Q: What does r2SCAN molecular dynamics give for one impact of a neutral 25 eV Ar atom on α-cristobalite SiO2(101) with 4.9 Si-H per nm² (incident along the normal, aimed at a point 0.1 Å from the highest Si atom, on a line that passes 0.68 Å from H 1.3 Å above the top and 0.10 Å from Si at the top, slab at 0 K, depths below the host's highest atom, negative above it) (remark: one trajectory, not a mean)?
A: The distance from the impinging particle to its closest neighbor after 1.2 fs of simulation time is 2.95 Å, the distance from the impinging particle to its closest neighbor after 7.1 fs of simulation time is 2.34 Å, the distance from the impinging particle to its closest neighbor after 13 fs of simulation time is 1.86 Å, the distance from the impinging particle to its closest neighbor after 19.7 fs of simulation time is 1.95 Å, the distance from the impinging particle to its closest neighbor after 26.2 fs of simulation time is 1.73 Å and the distance from the impinging particle to its closest neighbor after 31.6 fs of simulation time is 1.56 Å.

Q: What does r2SCAN molecular dynamics give for one impact of a neutral 25 eV Cl atom on bare (0001) surface of β-Si3N4 in a reconstructed form (normal incidence, impact parameters 1.78 Å to N (0.8 Å deep) and 0.46 Å to Si (1.9 Å deep), slab at 0 K, depth measured from the topmost host atom, positive inward) (remark: one trajectory, not a mean)?
A: The distance from the impinging particle to its closest neighbor after 40.2 fs of simulation time is 2.32 Å, the distance from the impinging particle to its closest neighbor after 57.7 fs of simulation time is 2.59 Å, the distance from the impinging particle to its closest neighbor after 140.1 fs of simulation time is 2.01 Å, the distance from the impinging particle to its closest neighbor after 293.2 fs of simulation time is 2.73 Å, the distance from the impinging particle to its closest neighbor after 461.6 fs of simulation time is 2.57 Å and the distance from the impinging particle to its closest neighbor after 632.8 fs of simulation time is 2.26 Å.

Task: estimate the r2SCAN molecular dynamics result for one impact of a neutral 15 eV Ar atom on chlorinated monoclinic HfO2(-111), with 2.3 terminal Cl and 6.9 bridging Cl per nm² (incident along the normal, aimed at a point 0.1 Å from the middle of the widest gap between the top atoms, on a line that passes 0.14 Å from O 0.6 Å below the top and 1.89 Å from Hf 0.1 Å below the top, slab at 0 K, depths below the host's highest atom, negative above it) (remark: one trajectory, not a mean).
Answer: distance from the impinging particle to its closest neighbor after 1.3 fs of simulation time 3.71 Å, distance from the impinging particle to its closest neighbor after 8.9 fs of simulation time 3.27 Å, distance from the impinging particle to its closest neighbor after 16.6 fs of simulation time 2.91 Å, distance from the impinging particle to its closest neighbor after 24.3 fs of simulation time 2.62 Å, distance from the impinging particle to its closest neighbor after 32.3 fs of simulation time 2.41 Å and distance from the impinging particle to its closest neighbor after 43.1 fs of simulation time 2.25 Å

Q: What does r2SCAN molecular dynamics give for one impact of a neutral 35 eV Ar atom on bare TiN(100) (incident along the normal, aimed at a point 0.1 Å from the middle of the widest gap between the top atoms, on a line that passes 1.40 Å from N at the top and 1.58 Å from N at the top, slab at 0 K, depths below the host's highest atom, negative above it) (remark: one trajectory, not a mean)?
A: The distance from the impinging particle to its closest neighbor after 1 fs of simulation time is 4.07 Å, the distance from the impinging particle to its closest neighbor after 6 fs of simulation time is 3.47 Å, the distance from the impinging particle to its closest neighbor after 11 fs of simulation time is 2.89 Å, the distance from the impinging particle to its closest neighbor after 16.1 fs of simulation time is 2.35 Å, the distance from the impinging particle to its closest neighbor after 21.4 fs of simulation time is 1.95 Å and the distance from the impinging particle to its closest neighbor after 26.5 fs of simulation time is 1.76 Å.

Q: What does r2SCAN molecular dynamics give for one impact of a neutral 50 eV Ar atom on Cl-terminated Si(100)-(2×1) (one Cl per dimer atom) (incident at 30° from the normal, on a line that passes 1.19 Å from Cl 1.9 Å above the top and 1.03 Å from Si 1.2 Å below the top, slab at 0 K, depths below the host's highest atom, negative above it) (remark: one trajectory, not a mean)?
A: The distance from the impinging particle to its closest neighbor after 23.1 fs of simulation time is 1.80 Å, the distance from the impinging particle to its closest neighbor after 28.3 fs of simulation time is 2.32 Å, the distance from the impinging particle to its closest neighbor after 60.5 fs of simulation time is 2.07 Å, the distance from the impinging particle to its closest neighbor after 132.5 fs of simulation time is 2.60 Å, the distance from the impinging particle to its closest neighbor after 211.2 fs of simulation time is 3.04 Å and the distance from the impinging particle to its closest neighbor after 298 fs of simulation time is 4.18 Å.